amorphous InGaZnO4, In atom (neighbours O at 2.07, 2.12, 2.19, 2.23 and 2.35 Å; H at 1.91 Å; nearest metal Zn at 2.96 Å; 1.91 Å from the defect) at interstitial H (charge 0; as H on metal; nearest metals Zn at 1.7 Å, In at 1.9 Å, Ga at 2.8 Å, Zn at 2.8 Å and In at 2.9 Å)
functional: r2SCAN
remark: a learned potential made the glass; the structure isn't a minimum in HSE06; this method's Ga and In couplings were 30 to 70% too small in two measured radicals; the isotropic part lacks core polarization; this form is never the stable one in HSE06
isotropic part of the ¹¹⁵In hyperfine tensor: -88.0 MHz
smallest-magnitude principal value of the ¹¹⁵In hyperfine tensor: -48.0 MHz
intermediate-magnitude principal value of the ¹¹⁵In hyperfine tensor: -103 MHz
¹¹⁵In hyperfine interaction along the principal axis of strongest coupling: -112 MHz